DFT results

Q: What does r2SCAN+rVV10 give for a neutral missing In atom in copper indium telluride (CuInTe2) (I-42d) (under indium-rich conditions)?
A: The formation energy before relaxation is 2.50 eV.

Task: estimate the r2SCAN result for a neutral missing Cu atom in chalcopyrite copper indium diselenide (under copper-rich conditions).
Answer: formation energy before relaxation 0.56 eV and net magnetic moment change Δμ 0.0 Bohr magnetons

Task: estimate the r2SCAN result for a neutral missing Sn atom in Rb6PtSn (Amm2) (under tin-rich conditions) (remark: Another defect let the crystal relax to a form that is 6 meV per atom lower, so the crystal may be unstable, though in a metal so small a gain may come from the sampling of k-points).
Answer: formation energy before relaxation 1.85 eV

Q: What does r2SCAN give for a neutral B vacancy in B6C (R-3m) (site 18h at 0.11 0.89 0.39, B-rich)?
A: The formation energy before relaxation is 4.42 eV.